Calculated properties

Formula; Space group; Functional; D(E) averaged from about 0.2 eV below to about 0.2 eV above E_F [states/eV per atom]; avg. Fermi velocity v_F [10⁵ m/s]
MgTi2Ga; I-4m2; SCAN; 1.209; 1.827